Computed values

| Compound | Case | Theory | Remark | Bond length W-O [Å] | Shortest bond length W-W [Å] | Longest bond length W-W [Å] | Bond length W-O (to the adsorbate) [Å] |
|---|---|---|---|---|---|---|---|
| (110) surface of tungsten with a 2×1 superstructure of oxygen in threefold hollows at half-monolayer coverage | surface W atom (bonded to O and 10 W, and to O of the adsorbate; 1.2 Å below the adsorbate-free surface's top heavy atom; one of 2 alike) beside reacted HCOOH (split into CH2O (on W) and O (on W)), coverage 0.88 × 10¹⁴ cm⁻² | r2SCAN+rVV10 | other products may be lower | 2.05 | 2.66 | 3.17 | 2.00 |